DFT results

[N12] Ba₄AsSe₂ in P2₁/m, neutral selenium-on-arsenic antisite defect (Se_As), supercell of 28 atoms: density of states within about 0.4 eV of the Fermi level = 0.597 states/eV per atom
[MS-PBEl] SrY₂Al₉ in R-3m, neutral strontium vacancy (V_Sr), supercell of 48 atoms: density of states within about 0.4 eV of the Fermi level = 0.419 states/eV per atom